Computed values

We ran DFT-r2SCAN on ordered BeSnAs1.5P0.5 (C2) and found that its second-order elastic constant C11 is 133 GPa, its second-order elastic constant C12 is 46.6 GPa, its second-order elastic constant C13 is 31.2 GPa, its second-order elastic constant C22 is 117 GPa, its second-order elastic constant C23 is 48.2 GPa and its second-order elastic constant C33 is 133 GPa.